Simulation summary

The (001) surface of Ta<sub>2</sub>Mo<sub>3</sub> in P4/mmm (8.0-Å-thick slab) was studied in HSE12s (remark: doubtful: it includes the strain energy of another functional's geometry), where its specific surface energy equals 4.31 J/m².
Within r2SCAN, a (001)-oriented surface of rubidium strontium chloride RbSrCl3 in Pnma (11.4 Å thick layer) is found to have a specific surface energy of 0.29 J/m².